Crystal  System  Theory  Remark  Thermochemical onset at 0 K [eV]
gas-phase dissociative ionization e⁻ + SiH2MeCl → SiHMeCl⁺ + H + 2 e⁻  -  B2GP-PLYP-D3(BJ)//ωB97X-D3(BJ)  not checked against measurements  11.03
the gas-phase dissociative ionization e⁻ + ZrCp(NH2)3 → ZrCp(NH2)2 + NH2⁺ + 2 e⁻  -  r²SCAN-D4//ωB97X-D3(BJ)  not checked against measurements  14.94
the gas-phase ion-pair formation e⁻ + NbF2Cl2 → NbF2Cl⁺ + Cl⁻ + e⁻  -  PBE0-D3(BJ)//ωB97X-D3(BJ)  not checked against measurements  8.91
gas-phase ion-pair formation e⁻ + AsHEt → AsEt⁺ + H⁻ + e⁻  -  r²SCAN-D4//ωB97X-D3(BJ)  not checked against measurements  10.74
gas-phase dissociative ionization e⁻ + Te(OH)(OEt) → Te(OH) + OEt⁺ (rearranged) + 2 e⁻  -  B2GP-PLYP-D3(BJ)//ωB97X-D3(BJ)  not checked against measurements  8.66
gas-phase dissociative electron attachment e⁻ + B(vinyl)2 → B(vinyl) + C2H3⁻  -  CCSD(T)//ωB97X-D3(BJ)  not checked against measurements  3.16
gas-phase dissociative electron attachment e⁻ + InMe(OEt) → InMe + OEt⁻  -  CCSD(T)//ωB97X-D3(BJ)  not checked against measurements  0.20
H⁻ production by DEA to gas-phase MoHF with MoF as the neutral fragment  -  r²SCAN-D4//ωB97X-D3(BJ)  not checked against measurements  1.85
gas-phase dissociative electron attachment e⁻ + AlMePh → AlMe + Ph⁻  -  B2GP-PLYP-D3(BJ)//ωB97X-D3(BJ)  not checked against measurements  1.36
the gas-phase dissociative ionization e⁻ + GeHMeCl2 → GeHCl2⁺ + CH3 + 2 e⁻  -  PBE0-D3(BJ)//ωB97X-D3(BJ)  not checked against measurements  11.50
the gas-phase dissociative electron attachment e⁻ + GeCl3(NEt2) → GeCl2(NEt2) + Cl⁻  -  PBE0-D3(BJ)//ωB97X-D3(BJ)  not checked against measurements  0.16
gas-phase DEA channel WO(NH₂)₂ + e⁻ → WO(NH₂) + NH₂⁻  -  CCSD(T)//ωB97X-D3(BJ)  not checked against measurements; some of this molecule's thresholds have a large triples correction  3.90
Cl⁻ production by DEA to gas-phase MoO₂FCl with MoO₂F as the neutral fragment  -  B2GP-PLYP-D3(BJ)//ωB97X-D3(BJ)  not checked against measurements  0.88
electron ionization of gaseous In(OH)₃ with neutral loss of In(OH)₂ to leave OH⁺ and 2 free electrons  -  B2GP-PLYP-D3(BJ)//ωB97X-D3(BJ)  not checked against measurements  16.42
gas-phase dissociative electron attachment e⁻ + AlH3(NEtMe2) → AlH2(NEtMe2) + H⁻  -  r²SCAN-D4//ωB97X-D3(BJ)  not checked against measurements  2.88
gas-phase DEA channel C₂F₅Cl + e⁻ → CF₂Cl + CF₃⁻  parent molecule: chloropentafluoroethane  ωB97M-V//ωB97X-D3(BJ)  not checked against measurements  2.19